Calculated properties

α-cristobalite SiO2(101) with 4.9 NH2 per nm², reaction NH2* + aniline → NHPh* + NH3 (surface group's replacement), 1.63 nm² cell
functional: RPBE//r2SCAN+rVV10
remark: not checked against measurements; the surface is metastable, as it has a lower form
reactant E<sub>ad</sub> (negative for exothermic adsorption): 0.07 eV
net energy change from isolated reactants to isolated products: 0.19 eV
reaction energy from isolated reactants to adsorbed products (before desorption): 0.11 eV
energy change on desorption of the product molecule (adsorbed → gas): 0.08 eV

Si(100)-(2×1), with one H on each dimer atom, etch step (*Si)2(*SiH)SiF + HF(g) → (*Si)2SiF2 + *SiH2 (HF breaking the Si-Si dimer bond; doped with P; P in place of a subsurface Si, two bonds from the site), 1.18 nm² cell
functional: RPBE//r2SCAN+rVV10
remark: not checked against measurements; a state is metallic, and so sensitive to the k-mesh
initial-state adsorption energy E<sub>ad</sub> (negative for binding): -0.06 eV